CoNi<sub>2</sub>Sn<sub>4</sub> (#12) / DFT (r2SCAN) / enthalpy of formation -0.1 eV/atom
TiNi<sub>2</sub> (#139) / DFT (r2SCAN) / enthalpy of formation -0.4 eV/atom
Al4V2O9 (P-3c1) / r2SCAN+U / enthalpy of formation -3.1 eV/atom
BaMgO2 (P3121) / DFT (r2SCAN) / enthalpy of formation -2.8 eV/atom
Bi2Te3-type In<sub>2</sub>Te<sub>3</sub> / r2SCAN+rVV10 / enthalpy of formation -0.4 eV/atom [experimental value: In2Te3 (F-43m): formation enthalpy -47 kcal/mol (298 K)]
Mg3Si2O5(OH)4 (P31m) / r2SCAN+rVV10 / enthalpy of formation -2.5 eV/atom [experimental value: Mg3Si2O5(OH)4 (chrysotile): formation enthalpy -4361.7 kJ/mol (298.15 K)]
NiHf2N2 (I4/mmm) / DFT (r2SCAN) / enthalpy of formation -1.6 eV/atom
RbNiAs (C2/m) / DFT (r2SCAN) / enthalpy of formation -0.4 eV/atom
CsCl-type ThTe / DFT (r2SCAN) / enthalpy of formation -1.2 eV/atom
HgIn2Te (R-3m) / r2SCAN+rVV10 / enthalpy of formation -0.2 eV/atom
Sc<sub>3</sub>Ir<sub>4</sub>Zn (#123) / DFT (r2SCAN) / enthalpy of formation -0.9 eV/atom
YCrO3 (Pnma) / r2SCAN+U / enthalpy of formation -3.2 eV/atom